First-principles data

Crystal	Symmetry	Case	Theory	Remark	Result
COSe	R3m, #160	-	MACE-MPA-0+D3(BJ) (machine-learned potential)	-	C11 10.47 GPa; C12 8.22 GPa; C13 5.16 GPa; C33 21.50 GPa; C44 1.61 GPa
AlO	Imm2	-	DFT (PBEsol)	-	calculated band gap Eg 2.16 eV
InAuGeSe2S2	C2, #5	-0.8% strain applied along the [100] axis	BLYP	-	calculated band gap Eg 0.79 eV
MgLa2Te4	R-3m	-	r2SCAN+D3(BJ)	-	mh* (harmonic average over directions) 0.812 m_e; VRH shear modulus G 12.56 GPa; polycrystalline Young's modulus (Hill) 32.57 GPa; C11 55.90 GPa; C12 19.96 GPa
Sc2InO	R-3m	-	DFT (PBEsol)	-	average volume per atom 16.4 Å^3/atom
NaBrF	I4/mmm, #139	-	SCAN	doubtful: it includes the strain energy of another functional's geometry	formation energy from the elements -1.91 eV per atom
BaPb3	R-3m	-	DFT (PBEsol)	-	average volume per atom 32.5 Å^3/atom
TiV2W	Immm	-3% biaxial strain in the (100) plane	vdW-DF3-opt2	-	electronic density of states near the Fermi level (within about 0.2 eV) 1.423 states/eV per atom; average band velocity magnitude at EF 2.983 10⁵ m/s
HfBaSe3	P63/mmc, #194	cell parameters taken from BaTiSe3	r2SCAN meta-GGA	doubtful	electronic density of states near the Fermi level (within about 0.2 eV) 0.113 states/eV per atom
NbAu2	Fd-3m	-	PET-OMat-S (machine-learned potential)	-	B0 147 GPa
SrCaIrPtSn4	Amm2	-1% biaxial strain in the (001) plane	PET-OMat-S (machine-learned potential)	-	strain-induced change in total energy 1.986 meV atom⁻¹; mean in-plane normal stress in the tension-positive convention -1.315 GPa
GaInCuTe4	P222, #16	-	HSE06 hybrid DFT	doubtful: it includes the strain energy of another functional's geometry	formation energy from the elements -0.30 eV per atom
VAg3Se4	Imm2, #44	-	PBEsol+DMFT	-	maximum long-time d-shell magnetic moment in the paramagnetic phase 0.567 Bohr magnetons; largest instantaneous d-shell moment m_inst 1.878 Bohr magnetons; quasiparticle mass enhancement 1/Z 1.802
Y2Ti6N	P-3m1, #164	P = 4.5 GPa	r2SCAN+SOC	-	electronic density of states near the Fermi level (within about 0.2 eV) 0.937 states/eV per atom
tungsten mononitride (WN)	Pnma, #62	-	SG4	-	electronic density of states near the Fermi level (within about 0.2 eV) 0.399 states/eV per atom
Ta3B4	Immm, #71	(001)-plane biaxial strain: -1.2%	DFT (PBEsol)	-	electronic density of states near the Fermi level (within about 0.2 eV) 0.253 states/eV per atom; strain-induced change in total energy 6.656 meV atom⁻¹; mean in-plane normal stress in the tension-positive convention -8.185 GPa